DFT results

bare m-HfO$_{2}$(-111), reaction AlMe2* → AlMe* + Me* (further dissociation; following AlMe3 → AlMe2* + Me*; the grafted Al is bonded to two O of the surface), A$_{cell}$ = 1.31 nm² by r²SCAN+rVV10 → saddle-point distance R(C···Hf) of the bond formed in the reaction 2.41 angstrom, TS bond length of the scissile Al-C bond 2.48 angstrom